Computed values

Formula; Space group; Theory; Result
MgCsH2F; P4/mmm, No. 123; PET-MAD-S 1.6+D3(BJ) (machine-learned potential); "shear modulus (Hill average) 36.24 GPa; Young's modulus (Hill average) 86.20 GPa; elastic constant C11 67.46 GPa; elastic constant C12 31.83 GPa; elastic constant C13 30.15 GPa; elastic constant C33 103.4 GPa"
Ga5As4Sb; Imm2, No. 44; DFT (LDA); energy of formation -0.26 eV per atom
InGa2Te2 (indium gallium telluride); Cm, No. 8; DFT-r2SCAN; volume 26.8 Å³ per atom
AlScIn2N4 (aluminum scandium indium nitride); R-3m, No. 166; PET-OMat-S+D3(BJ) (machine-learned potential); bulk modulus 193 GPa